compound	space group	system	theory	remark	result
GaN	P6₃mc	intrinsic I1 fault on the (0001) plane, hole concentration 10×10²⁰ cm⁻³	PBEsol on r2SCAN geometries	not checked against measurements	fault energy per unit area 20.7 mJ/m²
CdTe	F-43m	coherent twin boundary on (111), a rotation twin, with 10×10²⁰ free holes per cm³	LDA on r2SCAN geometries	not checked against measurements	fault energy per unit area 8.2 mJ/m²
Ta	Im3̄m	coherent (112) twin boundary, laterally displaced from the ideal geometry, in-plane biaxial strain ε = −2%	PBEsol on r2SCAN geometries	not checked against measurements	fault energy per unit area 272 mJ/m²
BAs	F4̄3m	APB on (110), after in-plane rigid-body translation from the ideal structure, free electron concentration 10×10²⁰ cm⁻³	r2SCAN	not checked against measurements	fault energy per unit area 237 mJ/m²
InAs	F4̄3m	APB on (110), translated parallel to the fault from the ideal position, 10×10²⁰ valence-band holes per cm³	r2SCAN	not checked against measurements	fault energy per unit area 344 mJ/m²
SiC	P6₃mc	(0001) double Shockley stacking fault (6,2), 4H polytype, Zhdanov notation read towards the Si face	r2SCAN with an RPA correction	not checked against measurements	fault energy per unit area -10.7 mJ/m²
Rh	Fm-3m	coherent twin boundary on (111)	r2SCAN	not checked against measurements	fault energy per unit area 118 mJ/m²; unrelaxed fault energy 120 mJ/m²
ZnSe	F-43m	antiphase boundary on (112), after sliding sideways from the ideal structure, mean of two inequivalent boundaries	PBEsol on r2SCAN geometries	not checked against measurements; the two boundaries charge each other, so it depends on their spacing	fault energy per unit area 1785 mJ/m²
ZnS	F-43m	coherent twin boundary on (111), a rotation twin, under 3% tensile strain along the plane's normal, counting the work against that constant stress	LDA on r2SCAN geometries	not checked against measurements	fault energy per unit area 4.3 mJ/m²
AlN	P63mc	I1 stacking fault on (0001), under 3% compressive strain along the plane's normal, counting the work against that constant stress	LDA on r2SCAN geometries	not checked against measurements	fault energy per unit area 155 mJ/m²
CoAl	Pm3̄m	APB on (110), fault vector 1/2[11̄1], laterally relaxed away from the ideal geometry, at 2% biaxial tension in the fault plane	RPBE on r2SCAN geometries	the same calculation in r2SCAN missed its lab check	fault energy per unit area 953 mJ/m²
Hf	P6₃/mmc	I3 (T2) fault on the (0001) plane	r2SCAN	not checked against measurements	fault energy per unit area 402 mJ/m²; unrelaxed fault energy 415 mJ/m²
Y	P6₃/mmc	I3 (T2) fault on the (0001) plane	PBEsol on r2SCAN geometries	not checked against measurements	fault energy per unit area 41.3 mJ/m²
intrinsic (111) stacking fault in compositionally disordered zinc-blende In₀.₅Al₀.₅P	-	no solute enrichment or depletion	PBEsol on r2SCAN geometries	the same calculation in r2SCAN missed its lab check	fault energy 11.9 mJ/m²
RuGa	Pm3̄m	APB on (112), 1/2[111̄] shift, after a sideways translation away from the ideal geometry	LDA on r2SCAN geometries	the same calculation in r2SCAN missed its lab check	fault energy per unit area 624 mJ/m²
Mg	P6₃/mmc	four-layer cubic inclusion on (0001), both boundaries taken together	r2SCAN	not checked against measurements	fault energy per unit area 112 mJ/m²; unrelaxed fault energy 111 mJ/m²
TiN	Fm3̄m	anion-centered coherent twin boundary (CTB) on (111)	r2SCAN	not checked against measurements	fault energy per unit area 673 mJ/m²
AlSb	F4̄3m	APB on (110), after in-plane rigid-body translation from the ideal configuration	r2SCAN	not checked against measurements	fault energy per unit area 444 mJ/m²
Al	Fm-3m	coherent twin boundary on (111), under 3% tensile strain along the plane's normal, counting the work against that constant stress	RPBE on r2SCAN geometries	not checked against measurements	fault energy per unit area 43.1 mJ/m²
GaP	F4̄3m	intrinsic stacking fault (ISF) on (111), hole concentration 10×10²⁰ cm⁻³	PBEsol on r2SCAN geometries	not checked against measurements	fault energy per unit area 35.6 mJ/m²
Zr	P63/mmc	I3 (T2) stacking fault on (0001)	LDA on r2SCAN geometries	not checked against measurements	fault energy per unit area 325 mJ/m²
Cu₃Pt	Pm3̄m	APB on (001), R = 1/2[110]	RPBE on r2SCAN geometries	the same calculation in r2SCAN missed its lab check	fault energy per unit area -13.8 mJ/m²
InN	P63mc	prismatic stacking fault on (11-20), with a shift of 1/2[1-101]	LDA on r2SCAN geometries	not checked against measurements	fault energy per unit area 675 mJ/m²
BN	F4̄3m	coherent (111) twin boundary, rotation-type twin, free-carrier density 2×10²⁰ h⁺/cm³	LDA on r2SCAN geometries	not checked against measurements	fault energy per unit area 83.1 mJ/m²
GaAs	F4̄3m	coherent (111) twin boundary, rotation twin, n = 2×10²⁰ cm⁻³	HSE06 on r2SCAN geometries	not checked against measurements; the cell has little or no gap	fault energy per unit area 21.8 mJ/m²
BP	F4̄3m	coherent (111) twin boundary, twinned by rotation, polarity preserved	LDA on r2SCAN geometries	not checked against measurements	fault energy per unit area -0.6 mJ/m²
BeO	P63mc	inclusion of four cubically stacked layers on (0001), both faces together	r2SCAN	not checked against measurements	fault energy per unit area 153 mJ/m²; unrelaxed fault energy 156 mJ/m²
GaSb	F4̄3m	APB on (110), hole concentration 10×10²⁰ cm⁻³	HSE06 on r2SCAN geometries	not checked against measurements; the cell has little or no gap	fault energy per unit area 181 mJ/m²
InP	P6₃mc	extrinsic SF on (0001)	LDA on r2SCAN geometries	not checked against measurements	fault energy per unit area -37.7 mJ/m²
TiAl	P4/mmm	coherent (111) twin boundary, stretched by 3% perpendicular to the plane, with the work term for that constant stress included	PBEsol on r2SCAN geometries	not checked against measurements	fault energy per unit area 78.2 mJ/m²
NiAl	Pm3̄m	APB on (110), 1/2[11̄1] shift, after a sideways translation away from the ideal geometry	r2SCAN	this method missed its lab check	fault energy per unit area 550 mJ/m²
W	Im3̄m	coherent (112) twin boundary, ε⊥ = −3% (tension positive), energies as enthalpies at the resulting constant normal stress	RPBE on r2SCAN geometries	not checked against measurements	fault energy per unit area 859 mJ/m²